DFT results

Formula  Symmetry  Case  Method  Remark  Workfunction [eV]  measured
NbW2S5Se  Cm  sheet, N = 2 layers  rev-vdW-DF2  doubtful  5.98  -
GaP  R-3m  (0001) surface, 12.9 Å film  LDA  -  4.68  GaP (F-43m): work function = 4.8 eV
IrSn2  Fm-3m  (111) slab, 3.7 Å thick film  PBEsol  -  4.33  -
TiNbO4  Cmmm  (100) slab, 6.6 Å thick film  PBEsol  -  4.72  -